Calculated properties

| crystal | space group | theory | enthalpy of formation [eV/atom] |
|---|---|---|---|
| AuSnTe | #31 | r2SCAN+rVV10 | -0.2 |
| MgCu8Zn2 | #71 | r²SCAN | 0.0 |
| MgNi4Au | #216 | r²SCAN | -0.1 |
| CsGaTe2 | #15 | r2SCAN+rVV10 | -0.9 |
| Ba3AgNbS6 | #167 | r2SCAN+rVV10 | -1.7 |
| Mo2CoRh | Pmmm | r²SCAN | 0.0 |
| YCu2ZnGa | #44 | r²SCAN | -0.3 |
| Y2IrP | #38 | r²SCAN | -1.3 |
| Li3CeBi2Se6 | #12 | r²SCAN | -1.2 |
| Ta5Ru6Cu | #71 | r²SCAN | -0.4 |
| Li2AgOsCl8 | #2 | r2SCAN+rVV10 | -1.1 |
| Th6RuTe2 | P-62m | r2SCAN+rVV10 | -0.7 |
| ScZn2Al | #63 | r²SCAN | -0.4 |
| Ag3Sc3ZrTe8 | #166 | r2SCAN+rVV10 | -0.9 |
| NiSeS | P213 | r²SCAN | -0.4 |
| MgPt2 | Cmcm | r²SCAN | -0.7 |
| Cs2TiH4F10 | P21/c | r²SCAN | -2.7 |
| La2Ni4In5 | Fmmm | r²SCAN | -0.3 |
| Ba3Au2Al9 | #71 | r²SCAN | -0.3 |
| Rb2HgZn3F12 | #11 | r²SCAN | -2.3 |
| Cu2NiF6 | #12 | r2SCAN+U | -2.0 |
| Hg2Ru2O7 | #227 | r²SCAN | -0.9 |
| Cu2PdTe6 | #162 | r2SCAN+rVV10 | -0.1 |
| Nb12RhSn3 | #47 | r²SCAN | -0.2 |